First-principles data

Formula & Case & Theory & Remark & Result \\
\hline
Rh(acac)3/Si2H6 thermal ALD process for RhSi on Si-terminated RhSi(011) (MnP structure, b < a < c) & doses: 10 Pa for 2 s then 100 Pa for 10 s, with 5 s purges, acac: acetylacetonate & a mean-field microkinetic model on optB88-vdW//rev-vdW-DF2 (worse than guessing on published processes) & this model missed its lab check; growth from the precursor alone may be false; the model has no sink for the precursor's carbon, so any that stays limits growth; no growth of RhSi, with solid SiO2 favoured; that may be false, as this functional puts deposition too far uphill & net Rh loading per cycle at T = 400 °C 0.00 atoms/nm²; net Si loading per cycle at T = 400 °C 0.00 atoms/nm² \\
amorphous HfO2 with 6.7 OH per nm² & Br atom (no bond to the surface; accepting 5 H bonds from O) of reacted HBr (split into Br (with no bond to the surface) and H (on O)), coverage 0.84 per nm² & PBEsol ΔSCF on r2SCAN+rVV10 geometries & its lab check passed, but had no case like this; one small patch, and a learned potential made the glass; other products may be lower & Br 3d5/2 core ionization energy (relative to the vacuum level of the surface with no adsorbate, calibrated using one experimental peak) 72.73 eV \\
lone Ru adatom on stepped Ir(111) at the B step (triangular microfacet) & - & transition-state theory on RPBE with r2SCAN+rVV10's prefactor & the same calculation in r2SCAN+rVV10 missed its lab check on barriers; functionals disagree on its spin & terrace diffusion hop rate per path at 25 °C 4.5e+07 s⁻¹; terrace diffusion hop rate per path at 100 °C 3.9e+08 s⁻¹; terrace diffusion hop rate per path at 250 °C 4.7e+09 s⁻¹; terrace diffusion hop rate per path at 400 °C 1.9e+10 s⁻¹ \\
amorphous In-Ga-Zn oxide (In:Ga:Zn = 2:1:1) & O atom (neighbours Zn at 1.89 Å (which has 4 O), Zn at 1.96 Å (4 O), In at 2.09 Å (5 O), Zn at 2.19 Å (5 O); 2.5 Å from the defect) at an O vacancy (charge +2; the missing O was bonded to 3 In and 1 Zn; nearest metals In at 2.1 Å, In at 2.4 Å, Zn at 2.5 Å, In at 2.8 Å and Zn at 3.1 Å), 1 eV broadening, energy scale calibrated to ZnO's measured peak & LAK with a full core hole on r2SCAN geometries & not checked against measurements; a learned potential made the glass; includes a lasting rearrangement of the glass & maximum cross-section σ_max of the 1st of 5 O K-edge absorption peaks 0.90 Mb; σ_abs at O K-edge peak 2 of 5 0.92 Mb; O K-edge XANES intensity at the top of peak 3 of 5 (as a cross section) 0.45 Mb; σ_abs at the 4th of 5 O K-edge maxima 0.44 Mb; σ_abs at the 5th of 5 O K-edge maxima 0.45 Mb \\
WO3(a) → WO2(a) + O(a) on the W(110) facet & - & optB88-vdW//rev-vdW-DF2 & the same calculation in rev-vdW-DF2 missed its lab check & reaction barrier measured from the adsorbed reactant 0.53 eV; transition-state energy relative to the gas-phase reactant -5.49 eV \\
gas-phase dissociative ionization e⁻ + SiMe(OH)3 → SiMe(OH)2⁺ + OH + 2 e⁻ & - & CCSD(T)//ωB97X-D3(BJ) & not checked against measurements & thermodynamic energy threshold E_thr at 0 K 12.19 eV \\
TiHF2⁻ formation by electron attachment to gas-phase TiH2F2 with loss of a neutral hydrogen atom & - & B2GP-PLYP-D3(BJ)//ωB97X-D3(BJ) & not checked against measurements & thermodynamic energy threshold E_thr at 0 K 1.26 eV \\
methyl-terminated OSG (SiCOH) with Me/Si = 1.0 (Si22C22O33H66 cell) & reaction Si-O + HCl → Si-Cl + H-O of one molecule with one Si-O bond, local geometry of one 1.65 Å bond selected for low product-state energy: target Si linked to 3 O and 1 C, outgoing O to 2 Si with a bridging angle of 128° & r2SCAN on r2SCAN+rVV10 geometries & not checked against measurements; the glass is a bond-switching model & energy of the pre-reaction complex relative to the gas-phase molecule and the bare glass 0.01 eV \\
4H-SiC & Mo dopant on a C site (Mo_C), Wyckoff 2b site, 4-fold coordinated by Si, mean neighbour distance 1.88 Å & r2SCAN with HSE06 band edges & - & ZPL energy for hole capture by the 0 charge state 1.81 eV; dFC (hole capture, initial charge state 0) 0.26 eV; average vibrational quantum for hole capture by a center of charge 0 79 meV; lower limit of the Huang-Rhys parameter for hole capture at q = 0 3.3; classical hole capture barrier (q = 0) 2.30 eV; emission bandwidth at 300 K for hole capture by a center of charge 0 0.35 eV \\
SiO2 on Si(001) (model 3) & Si atom (bonded to 1 F at 1.58 Å and 3 O at 1.60 to 1.62 Å; bonded to the added F; 3.6 Å into the amorphous SiO2 from the interface) at a Si dangling bond (backed by three O) with added F (charge 0; 3.9 Å into the amorphous SiO2 from the interface) in a stack & PBEsol ΔSCF on HSE06 geometries & atoms' shifts narrowly missed their lab check; one small model of the interface; the frozen core made Si's shifts 12% too large in test molecules; includes this model's interface dipole & Si 2p core-level binding-energy shift ΔEB from the average peak position inside the pristine silicon 4.22 eV; initial-state term of the Si 2p XPS chemical shift, measured from the mean peak position within the Si layer of the defect-free model 1.74 eV; Si 2p final-state shift, referenced to the mean peak position in the interior of the pristine Si 2.48 eV \\
monoclinic (P21/c) ZrO2 with Sc on 18.8% of the cation sites and compensating vacancies on 4.69% of the O sites & stress-free, one quasi-random Zr26Sc6O61 cell & r2SCAN meta-GGA & - & orientationally averaged static dielectric constant, clamped cell 18.8; lowest principal clamped static permittivity ε^S 16.3; intermediate principal static dielectric constant at constant strain 19.3; largest eigenvalue of the static dielectric tensor at fixed strain 20.9 \\
amorphous SiO2 film surface with an areal OH density of 4.1/nm² & reaction [C4H7O2]* + Ru(tmm)(CO)3 → [C4H7O2]Ru(tmm)(CO)2* + CO (Ru(tmm)(CO)3 = tricarbonyl(trimethylenemethane)ruthenium) at a full inhibitor layer of butanoic acid (bound by nPrCOOH + OH* → C4H7O2* + H2O; 3.4 per nm²), less one molecule per cell,, slab cell with a surface area of 1.45 nm² & r2SCAN+rVV10 & not checked against measurements; one patch of a glass that a learned potential made; the separated products may be too high; the slab has a lower form & reaction energy between isolated reactants and isolated products 0.95 eV \\
zinc-blende GaP & Ga self-interstitial (Ga_i), charge 0, spin 1/2, about Cs symmetry, nucleus: P with 4 Ga at 2.33 to 2.36 Å, 5.16 Å from the atom with the most spin & HSE06 hybrid DFT & this charge is never the stable one; the state is in doubt; the isotropic part lacks core polarization & isotropic component of the phosphorus-31 hyperfine tensor 52.4 MHz; anisotropic part of the ³¹P hyperfine tensor, (A∥ − a_iso)/2 4.07 MHz \\
one F atom filling a single Co vacancy 1.9 Å beneath the Co/Si-terminated (110) facet of CoSi2 & F displaced from the lattice site after relaxation & BEEF-vdW on rescaled rev-vdW-DF2 geometries & the same calculation in rev-vdW-DF2 missed its lab check on pure metals; metastable, as the impurity lies over 1 eV lower away from the site & ΔE_sub for μ(F) = E(HF gas) − ½ E(H2 gas) and μ(Co) = E(FM solid Co) 2.61 eV; ΔE_seg (this site minus the equivalent site at 3.8 Å depth) 0.08 eV \\
CHCHCHC(a) → CCHCHC(a) + H(a) on the Ru(0001) facet & - & rev-vdW-DF2 & not checked against measurements & ΔE of reaction with adsorbates at infinite separation -0.25 eV \\
gaseous Al(dmp)3 & dmp: 3-dimethylaminopropyl & PBE0-D3(BJ) & - & r_min(Al–C), centre to ligand 2.009 angstrom; longest Al-C bond length, centre to ligand 2.018 angstrom; r_min(Al–N), centre to ligand 2.270 angstrom; longest Al-N bond length, centre to ligand 4.764 angstrom; central Al atomic charge from intrinsic atomic orbitals 0.91 e; QTAIM atomic charge q(Al) at the central atom 2.35 e \\